| Formula | Symmetry | System | Method | Calculated band-gap energy [eV] |
|---|---|---|---|---|
| MgSnGe2O6 | C2/c | (001) surface, 8.0 Å film | HISS | 4.10 |
| Cu₂In (001) | #63 | 4.3 Å film | DFT (PBEsol) | 0.00 |